Simulation summary

crystal & symmetry & method & remark & highest-frequency Γ mode without LO–TO splitting [cm⁻¹] \\
\hline
ScPdAu4 & C2/m, no. 12 & DFT (PBEsol) & without LO-TO splitting & 215 \\
Sc4NiCu2Ga & R-3m, no. 166 & DFT (PBEsol) & without LO-TO splitting & 248 \\
RuGeSi & P4/nmm, no. 129 & BLYP & without LO-TO splitting & 388 \\
TlInF3 & I4/mmm & DFT (PBEsol) & without LO-TO splitting & 397 \\
Ti2Mo2Rh & I4/mmm & DFT (PBEsol) & without LO-TO splitting & 313 \\
InSiS3 & P-31m, no. 162 & PET-MAD-S 1.6+D3(BJ) (machine-learned potential) & without LO-TO splitting & 611 \\
Co5CuAl6 & Cmmm, no. 65 & SevenNet-l3i5 (machine-learned potential) & without LO-TO splitting & 355 \\
Ru4NiSi5 & C2/m, no. 12 & DFT (PBEsol) & without LO-TO splitting & 355 \\
Ir6Zn5Ge & Cmmm, no. 65 & DFT (PBEsol) & without LO-TO splitting & 254 \\
ScZrIn & P6_3/mmc, no. 194 & PET-OMat-S (machine-learned potential) & without LO-TO splitting & 223 \\
Nb3Pd2 & I4/mmm, no. 139 & SevenNet-l3i5 (machine-learned potential) & without LO-TO splitting & 210 \\
Zr2TiSi2 & P4/mbm, no. 127 & PET-OMAD-S (machine-learned potential) & without LO-TO splitting & 414 \\
MoVC2 & P-3m1, no. 164 & PET-OMat-S (machine-learned potential) & without LO-TO splitting & 685 \\
Cs2NaTiBr6 & Fm-3m, no. 225 & DFT (PBEsol) & without LO-TO splitting & 246 \\
NiSnSb2 & P3m1, no. 156 & DFT (PBEsol) & without LO-TO splitting & 229 \\
SrAgIn2Sn & I4mm, no. 107 & PET-OMat-S (machine-learned potential) & without LO-TO splitting & 159 \\